DFT results

When NaErO2 (I41/amd) is calculated with HISS, the largest local magnetic moment (spin contribution) is 2.973 μ_B.
When In4NSb3 (Amm2) is calculated with hybrid DFT (HSE06), the theoretical bandgap is 0.00 eV.
We ran PET-OMAD-S (machine-learned potential) on MgAlGaO4 (Imma) and found that its mean phonon thermal conductivity κph at a temperature of 300 K is 35.46 W m-1 K-1 and its mean κ_lat of the monoisotopic crystal at T = 300 K is 36.27 W m-1 K-1.
We ran DD-r²SCANH on MgO (Pm-3m) and found that its theoretical bandgap is 5.90 eV. Experimentally, MgO (phase not stated) has a band gap of 7.8 eV (bulk value, approximate).
We ran DFT (r2SCAN) on Bi2O2Se (Immm) and found that its mass per unit volume is 7.768 g/cc, its avg. NN distance rNN is 2.457 Å, its a is 3.963 Å, its cell length b is 4.270 Å, its length of lattice vector c is 13.37 Å and its ⟨dNN⟩ (O site, 4-fold coordination) is 2.371 Å.
We ran DFT (r2SCAN) on HfTiNbGe (P4mm) (on the lattice of HfTiNbSn) and found that its avg. NN distance rNN is 2.912 Å and its ⟨dNN⟩ (Ge site, 14-fold coordination) is 3.131 Å.
When ordered CaS0.25Se0.75 (P4/mmm) is calculated with DFT-LDA, the ΔHf is -2.15 eV per atom.
We ran DFT (PBEsol) on In2Al2N3As (Pmm2) and found that its ΔHf is -0.40 eV per atom.